First-principles data

## Rh2PdSi2 (101) surface (space group P4/mbm, no. 127), 10.3 Å film
DFT (r2SCAN) results
work function: 4.73 eV

## Ruddlesden-Popper Ba2SnO4 (space group I4/mmm, no. 139)
hybrid DFT (HSE06) results
calculated band gap Eg: 4.43 eV

## NiCo3 (space group Pm-3m)
PBEsol+SOC results
calculated band gap Eg: 0.00 eV

## CdHg3Zn2Te6 (space group Pm), Cl substituting for Te (site 3 of 6), 1 in 12
hybrid DFT (HSE06) results
calculated widest DOS gap near the Fermi level EF: 0.593 eV
calculated energy separation between the highest filled and lowest empty states: 0.000 eV

## BaBePH (space group P3m1, no. 156)
hybrid DFT (HSE06) results
bulk modulus: 62 GPa

## W2Se3Te (space group P3m1, no. 156), neutral vacant Se site (Va_Se) (site 3 of 6), 36-atom cell
r2SCAN+rVV10 results
calculated widest DOS gap near the Fermi level EF: 0.211 eV
calculated energy separation between the highest filled and lowest empty states: 0.174 eV

## B2 WMo, neutral vacant W site (Va_W), 32-atom cell
hybrid DFT (HSE06) results
N(E) within ~0.4 eV of EF: 0.437 states/eV per atom

## ScPdIn5 (space group P4/mmm, no. 123), neutral interstitial O (O_i), 28-atom cell, from the pure elements
SevenNet-0 (machine-learned potential) results
ΔEf: -2.78 eV

## CsLiPbSe2 (space group C2/m)
DFT (PBEsol) results
E_form: -0.92 eV per atom

## TiB (space group Pnma), Pb substituting for Ti, 12.5% Pb
DFT (r2SCAN) results
length of lattice vector a: 6.219 Å
b lattice parameter: 3.071 Å
unit-cell parameter c: 4.642 Å
average nearest-neighbor distance at the 7-coordinate dopant site: 2.578 Å
relative change in mean atomic volume: 4.559 %

## La2AgBi (space group P4/mmm), neutral La interstitial, 32-atom cell, from the pure elements
r2SCAN+SOC results
remark: doubtful: it includes the strain energy of another functional's geometry
ΔEf: 1.93 eV

## Mg3Ir2ZnSi2 (space group P3m1, no. 156), Mg-site Cd (Cd_Mg) (next to 4 Ir, 4 Mg and 3 Si), 1 in 12
hybrid DFT (HSE06) results
remark: doubtful: it includes the strain energy of another functional's geometry
substitution energy E_sub: 0.60 eV

## Pb5SSe2Te2 (space group C2/m), (010) surface, 6.6 Å film
hybrid DFT (HSE06) results
CBM depth below vacuum: 4.23 eV

## HfTa2NbN4 (11-20) surface (space group P3m1, no. 156), 6.0 Å film
DFT (PBEsol) results
surface energy σ: 2.77 J m⁻²

## Sr2MgGa2As4 (space group C2/m, no. 12)
hybrid DFT (HSE06) results
remark: doubtful
calculated band gap Eg: 0.26 eV

## Sr2Pt4Si3 (space group C2, no. 5), neutral antisite Pt on the Si sublattice (Pt_Si) (4-fold site), 36-atom cell, from the pure elements
hybrid DFT (HSE06) results
remark: doubtful: it includes the strain energy of another functional's geometry
ΔEf: 1.09 eV